First-principles data

Bi$_{2}$OS$_{2}$(001)/GaAs(100) heterointerface | r2SCAN+rVV10 with HSE06 band edges | valence offset (film less substrate) -1.32 eV | conduction offset (film less substrate) -1.68 eV
BaAg$_{2}$In$_{5}$ [Immm] | r²SCAN | calculated band gap 0.00 eV
BP(110)/cubic PbTiO$_{3}$(110) heterointerface | r2SCAN+rVV10 with HSE06 band edges | valence offset (film less substrate) 1.90 eV | conduction offset (film less substrate) 1.14 eV
film of TaO$_{2}$(100) on cubic HfO$_{2}$(110) | r2SCAN+rVV10 (remark: this method failed a lab check: work of separation) | work of separation 1.98 J/m²
Xe(110)/NbRuSb(110) heterointerface, fit 3 | r2SCAN+rVV10 with HSE06 band edges | valence offset (film less substrate) -4.07 eV | conduction offset (film less substrate) 1.90 eV
film of tetragonal BaTiO$_{3}$(110) on SiO$_{2}$(100) [P4$_{1}$2$_{1}$2] | r2SCAN+rVV10 | shortest distance across 1.61 Å
Pnma Ca3SiO(100) on Fd-3m Si(110) | r2SCAN+rVV10 with HSE06 band edges | valence offset (film less substrate) 0.787 eV | conduction offset (film less substrate) 0.225 eV
Bi$_{2}$SeS$_{2}$ [R$\bar{3}$m] | r2SCAN+D4 | density 6.80 g/cm³ | energy above competing phases 42 meV/atom
HfN(001) covered by Pb(111) | r2SCAN+rVV10 | work of separation 1.51 J/m² | work of adhesion (at most twice the metal's surface energy) 0.931 J/m² | contact angle 0 degrees | spacing 2.96 Å
CsAu(110)/Y$_{3}$GaO$_{6}$(110) heterointerface | r2SCAN+rVV10 with HSE06 band edges | valence offset (film less substrate) 2.26 eV | conduction offset (film less substrate) -2.10 eV
Fm-3m HoS(100) on Fm-3m MgO(100) | r2SCAN+rVV10 (remark: this method failed a lab check: work of separation) | work of separation 0.520 J/m²
film of Ba$_{2}$Nb$_{5}$O$_{9}$(001) on HfPdSn(100) | r2SCAN+rVV10 (remark: this method failed a lab check: work of separation) | work of separation 1.16 J/m²